Zr substituting for Hf at the (101) twin boundary in monoclinic HfO2 (substituting on the most compressed Hf site, charge 0, one solute atom per 0.82 nm²) was studied in r2SCAN meta-GGA (remark: not checked against measurements), where its segregation energy from substitutional solution in the HfO₂ bulk (negative when the solute is bound) equals 0.00 eV.